{"compound": "Cu2CdSnS2Se2", "space_group": "C2", "method": "PET-MAD-S 1.6 (machine-learned potential)", "Hill-averaged shear modulus GH [GPa]": 21.37, "E_VRH [GPa]": 57.49, "highest zone-center phonon frequency of the computed cell [cm⁻¹]": 315.1, "energy relative to the ordered Fmm2 structure [meV per atom]": 1.865, "ν (Hill average)": 0.345, "longitudinal sound speed in the polycrystalline material [km s⁻¹]": 4.140}
{"compound": "MgBi2O6", "space_group": "P-421m", "method": "MACE-MPA-0 (machine-learned potential)", "Hill-averaged shear modulus GH [GPa]": 45.09, "E_VRH [GPa]": 118.7, "energy relative to the ordered P42/mnm structure [meV per atom]": 79.95, "ν (Hill average)": 0.317, "longitudinal sound speed in the polycrystalline material [km s⁻¹]": 4.836, "polycrystalline transverse sound velocity [km s⁻¹]": 2.505}
{"compound": "alpha-CO", "space_group": "P213", "measured": "C11 2.41 GPa (α, 61 K, ultrasonic), C12 1.44 GPa (α, 61 K, ultrasonic)", "method": "r2SCAN+D3(BJ)", "Hill-averaged shear modulus GH [GPa]": 1.52, "E_VRH [GPa]": 4.05, "second-order elastic constant C11 [GPa]": 4.61, "second-order elastic constant C12 [GPa]": 3.67, "second-order elastic constant C44 [GPa]": 3.15}
{"compound": "AuNiS2", "space_group": "C2/c", "method": "MACE-MPA-0 (machine-learned potential)", "Hill-averaged shear modulus GH [GPa]": 23.05, "E_VRH [GPa]": 62.53, "ν (Hill average)": 0.357, "longitudinal sound speed in the polycrystalline material [km s⁻¹]": 3.705, "polycrystalline transverse sound velocity [km s⁻¹]": 1.749, "θD from the mean sound velocity [K]": 225.2}
{"compound": "La2Rh4CoBi3", "space_group": "P-4m2", "method": "MACE-MPA-0 (machine-learned potential)", "Hill-averaged shear modulus GH [GPa]": 17.21, "E_VRH [GPa]": 48.74, "second-order elastic constant C11 [GPa]": 118.7, "second-order elastic constant C12 [GPa]": 71.83, "second-order elastic constant C13 [GPa]": 98.09, "second-order elastic constant C33 [GPa]": 122.5}
{"compound": "Hg2SiSe4", "space_group": "I-42m", "system": "lattice fixed to that of Hg2SiS4", "method": "PBEsol", "Hill-averaged shear modulus GH [GPa]": 12.67, "E_VRH [GPa]": 35.27, "second-order elastic constant C11 [GPa]": 75.77, "second-order elastic constant C12 [GPa]": 36.19, "second-order elastic constant C13 [GPa]": 51.62}
{"compound": "SiSe2", "space_group": "P-3m1", "system": "lattice fixed to that of SiS2", "method": "rVV10", "Hill-averaged shear modulus GH [GPa]": 41.79, "E_VRH [GPa]": 109.3, "second-order elastic constant C11 [GPa]": 234.2, "second-order elastic constant C12 [GPa]": 85.48, "second-order elastic constant C13 [GPa]": 41.23, "second-order elastic constant C33 [GPa]": 115.4}
{"compound": "In4Al2P3As3", "space_group": "P3m1", "system": "lattice fixed to that of In4Ga2P3As3", "method": "r2SCAN", "Hill-averaged shear modulus GH [GPa]": 35.50, "E_VRH [GPa]": 90.79, "second-order elastic constant C11 [GPa]": 122.3, "second-order elastic constant C12 [GPa]": 44.44, "second-order elastic constant C13 [GPa]": 36.70}
{"compound": "GaAlB2As4", "space_group": "P1", "method": "PET-OMat-S (machine-learned potential)", "Hill-averaged shear modulus GH [GPa]": 54.87, "E_VRH [GPa]": 135.8, "highest zone-center phonon frequency of the computed cell [cm⁻¹]": 614.8, "energy relative to the ordered Amm2 structure [meV per atom]": 16.44, "ν (Hill average)": 0.237, "Vickers hardness (empirical model) [GPa]": 8.285}
{"compound": "Mn5Co6Cd", "space_group": "Cmmm", "method": "SevenNet-l3i5 (machine-learned potential)", "Hill-averaged shear modulus GH [GPa]": 53.84, "E_VRH [GPa]": 138.9, "ν (Hill average)": 0.290, "longitudinal sound speed in the polycrystalline material [km s⁻¹]": 4.716, "polycrystalline transverse sound velocity [km s⁻¹]": 2.565, "θD from the mean sound velocity [K]": 366.8}
{"compound": "Cs2ThI6", "space_group": "Fm-3m", "method": "PBEsol", "Hill-averaged shear modulus GH [GPa]": 5.04, "E_VRH [GPa]": 12.99, "second-order elastic constant C11 [GPa]": 15.15, "second-order elastic constant C12 [GPa]": 7.68, "second-order elastic constant C44 [GPa]": 6.17}
{"compound": "delafossite AgInO2", "method": "SevenNet-l3i5 (machine-learned potential)", "Hill-averaged shear modulus GH [GPa]": 28.39, "E_VRH [GPa]": 78.47, "second-order elastic constant C11 [GPa]": 152.1, "second-order elastic constant C12 [GPa]": 71.04, "second-order elastic constant C13 [GPa]": 78.46, "second-order elastic constant C33 [GPa]": 275.3}
{"compound": "Ta5Nb2", "space_group": "I4/mmm", "method": "PET-OMAD-S (machine-learned potential)", "Hill-averaged shear modulus GH [GPa]": 23.10, "E_VRH [GPa]": 66.26, "second-order elastic constant C11 [GPa]": 197.7, "second-order elastic constant C12 [GPa]": 151.6, "second-order elastic constant C13 [GPa]": 152.3, "second-order elastic constant C33 [GPa]": 199.7}
{"compound": "Ni2AgCu4", "space_group": "Imm2", "method": "EAM (force field)", "Hill-averaged shear modulus GH [GPa]": 41.05, "E_VRH [GPa]": 110.8, "ν (Hill average)": 0.350, "longitudinal sound speed in the polycrystalline material [km s⁻¹]": 4.446, "polycrystalline transverse sound velocity [km s⁻¹]": 2.136, "θD from the mean sound velocity [K]": 306.9}
{"compound": "Sb2SSe2", "space_group": "P-3m1", "method": "r2SCAN+rVV10", "Hill-averaged shear modulus GH [GPa]": 17.92, "E_VRH [GPa]": 46.08, "second-order elastic constant C11 [GPa]": 90.03, "second-order elastic constant C12 [GPa]": 28.92, "second-order elastic constant C13 [GPa]": 17.89}
{"compound": "Cr3Fe5", "space_group": "Cmmm", "method": "PET-OMat-S (machine-learned potential)", "Hill-averaged shear modulus GH [GPa]": 85.82, "E_VRH [GPa]": 206.3, "ν (Hill average)": 0.202, "longitudinal sound speed in the polycrystalline material [km s⁻¹]": 5.276, "polycrystalline transverse sound velocity [km s⁻¹]": 3.225, "θD from the mean sound velocity [K]": 477.5}